| formula | space group | system | theory | remark | result |
|---|---|---|---|---|---|
| La2Pt3Ag3 | Amm2 | +1.2% biaxial strain in the (001) plane | PBEsol | - | density of states N(E) averaged over approximately EF ± 0.2 eV 0.497 states/eV per atom; energy relative to the unstrained structure 2.555 meV per atom; mean in-plane stress σ∥ (positive = tensile) 1.602 GPa |
| AgAuNiSb | P3m1 | - | HSE06 | - | density of states N(E) averaged over approximately EF ± 0.2 eV 0.334 states/eV per atom; mean magnitude of the group velocity on the Fermi surface 7.357 10⁵ m/s |
| PdInF6 | P-1 | +2.4% uniaxial strain along [100] | PBEsol | doubtful: the average over energy may be far from the value at the Fermi level itself, and can even change the other way | density of states N(E) averaged over approximately EF ± 0.2 eV 0.603 states/eV per atom |
| ZrNb | Pmm2 | on the lattice of TaNb | PBEsol | - | density of states N(E) averaged over approximately EF ± 0.2 eV 1.582 states/eV per atom |
| LaNiAl | P-6m2 | - | HSE06 | - | density of states N(E) averaged over approximately EF ± 0.2 eV 0.691 states/eV per atom; mean magnitude of the group velocity on the Fermi surface 4.698 10⁵ m/s |
| TiFe2Ga | Fm-3m | +0.75% biaxial strain in the (001) plane | PBEsol | doubtful: the cells may differ in a second way, such as a distortion that only some of them made, so their differences needn't come from the stated change | density of states N(E) averaged over approximately EF ± 0.2 eV 0.859 states/eV per atom |
| Ti2Co3Al | P4/mmm | -2.25% biaxial strain in the (001) plane | TM | - | density of states N(E) averaged over approximately EF ± 0.2 eV 0.506 states/eV per atom; spin polarization ratio near the Fermi energy 61.93 %; maximum site-projected spin moment 1.032 μB |
| Pd4In | Imma | - | HSE03 | - | density of states N(E) averaged over approximately EF ± 0.2 eV 0.462 states/eV per atom |